Calculated properties

compound & symmetry & functional & remark & β of the conventional cell [°] \\
\hline
Ag1 Ga1 O8 S1 Se1 & Cm, no. 8 & r2SCAN meta-GGA & doubtful: two programs disagree under PBEsol & 91.97 \\